Compound, Space group, Method, Theoretical E_gap [eV]
RbCaMnCl5, "C2/c, monoclinic", DFT-HSE06, 5.67
CsLi2P, "R-3m, rhombohedral", DFT-HSE06, 1.32
Ca2PdAg6, "C2/m, monoclinic", DFT-r2SCAN, 0.00
SrAu3Al2, "Cmcm, orthorhombic", DFT-r2SCAN, 0.00
K3Na2SnBi3, Ibca, DFT-HSE06, 0.46
Ta9O21(PO4), "I-4, tetragonal", DFT-HSE06, 4.35
BiCd2SbO6, "R3, rhombohedral", DFT-HSE06, 3.23
LiAg2VO4, I-4, DFT-HSE06, 2.94